First-principles data

DFT (PBEsol) predicts that tetragonal FeMnLaSi2 (space group I-4m2, #119) has a density of states within about 0.2 eV of the Fermi level of 0.639 states/eV per atom, a spin polarisation near the Fermi level of -14.98 % and a largest spin moment on one atom of 2.130 μB.
HSE06 hybrid DFT predicts that Al3AsSb2 (space group Imm2) (at 1.5 GPa) has a calculated smallest direct gap of 1.740 eV.
Stillinger-Weber (force field) gives rhombohedral ZnCd4Se2Te3 (space group R3m, #160) an elastic constant C44 of 22.39 GPa, a Poisson's ratio (Hill average) of 0.289, a longitudinal speed of sound in a polycrystal of 3.753 km/s, a transverse speed of sound in a polycrystal of 2.044 km/s and an elastic Debye temperature of 217.8 K.
MEAM (force field) predicts that orthorhombic Ni8Co2FeMn (space group Fmm2, #42) has a volume of 11 Å³ per atom.
DFT (PBEsol) gives tetragonal Cd4SSeTe2 (space group P-42m, #111) a volume of 30 Å³ per atom.
r2SCAN meta-GGA gives rhombohedral HgZn4S5 (space group R3m, #160) a hole mass (harmonic mean over directions) of 0.538 m_e.
r²SCAN+D3(BJ) predicts that orthorhombic ScLuSe2BrCl (space group Pmm2, #25) has a calculated band gap of 1.8 eV.
PET-OMAD-S (machine-learned potential) predicts that triclinic ZrSnI5Cl (space group P1, #1) has a bulk modulus of 13 GPa.